Computed values

the reaction Al(Me-amd)I2* → AlI2* + Me-amd* on Al/Cu-terminated η2-CuAl(001) (axes b < c < a), Me-amd: N,N'-dimethylacetamidinate; rev-vdW-DF2; Al-N distance in the transition state (breaking bond) 2.52 Å; magnitude of the transition state's imaginary frequency (rigid slab) 73 cm-1; net Bader charge on the adsorbate in the transition state -0.80 e; zero-point correction to the forward barrier 0.01 eV
reaction Al(Me-amd)Cl* → AlCl* + Me-amd* on Al/Cu-terminated θ-CuAl2(101), Me-amd: N,N'-dimethylacetamidinate; rev-vdW-DF2 (remark: the surface itself rearranges; DFT didn't follow the whole path); Al-N distance in the transition state (breaking bond) 2.68 Å; magnitude of the transition state's imaginary frequency (rigid slab) 66 cm-1; net Bader charge on the adsorbate in the transition state -0.63 e; zero-point correction to the forward barrier 0.02 eV